DFT results

At the DFT (PBE) level, Mg1 Pb1 S1 Se1 [No. 160] shows a lattice parameter along the a axis of 4.035 Å and a lattice constant c of 20.30 Å.